| Compound | Space group | Case | Theory | Remark | Result |
|---|---|---|---|---|---|
| V9W(0 1 0) surface | P2_1/m, #11 | thickness t = 8.4 Å | SOGGA | doubtful: it includes the strain energy of another functional's geometry | surface formation energy 2.9 J/m2 |
| MgSc14Hf | P4/mmm, #123 | neutral scandium vacancy defect (site 1 of 5), calculated in a cell of 32 atoms | PBEsol | - | electronic density of states near the Fermi level (within about 0.4 eV) 1.691 states/eV per atom |
| VCuGa2 | P4/mmm | - | PBEsol+DMFT | - | largest local d moment surviving at long times in the paramagnet 0.297 μ_B; highest instantaneous on-site magnetic moment of the d electrons 1.914 μ_B |
| Sc3Hf3MnTe2 | P-62m, #189 | - | rVV10 | doubtful: the result may have an error that comes from the set-up or the analysis | magnetocrystalline anisotropy energy (positive for an easy axis) 0.020 meV/atom; volumetric magnetocrystalline anisotropy K_mc (positive for easy axis, negative for easy plane) 0.146 MJ/m³ |
| Ta3Nb8 | C2/m | (001) surface, 6.2 Å film | PBEsol | - | surface formation energy 2.8 J/m2 |
| Ti3Ru2Pt(1 0 1) surface | P4/mmm, #123 | thickness t = 8.8 Å | PBEsol | - | electronic density of states near the Fermi level (within about 0.2 eV) 0.762 states/eV per atom |
| NaIn2GaI4 | P2/m, #10 | neutral gallium vacancy defect, supercell size: 32 atoms, reference: pure elements | vdW-DF-C09 | doubtful: it includes the strain energy of another functional's geometry | defect formation enthalpy ΔH_f 0.9 eV |
| V8Pt(1 0 1) surface | I4/mmm, #139 | thickness t = 11.4 Å | MEAM (force field) | - | surface formation energy 2.7 J/m2 |
| Mn6GeGa | Amm2, #38 | - | LDA | doubtful: it includes the strain energy of another functional's geometry | E_form 0.0 eV/atom |
| ScRuGa5 | P4/mmm | neutral O interstitial, 28-atom cell, from the pure elements | PBEsol | - | defect formation enthalpy ΔH_f -2.3 eV |
| InAl5N3As3 | Cm, #8 | phosphorus replacing arsenic (site 2 of 3), site fraction 1/9 | r²SCAN+D3(BJ)-ATM+SOC | doubtful: it includes the strain energy of another functional's geometry | substitution energy -0.5 eV |
| Nb5VIrAu | Pmm2, #25 | - | PBEsol | - | electronic density of states near the Fermi level (within about 0.4 eV) 0.976 states/eV per atom; Hill-averaged shear modulus G_H 92.07 GPa; E_VRH 242.5 GPa; highest Γ-point phonon frequency of the simulation cell 292.4 1/cm; energy of mixing ΔE_mix (reference states: V6IrAu and Nb6IrAu, both in space group Pm-3) 27.69 meV/atom; Hill-averaged Poisson ratio 0.317 |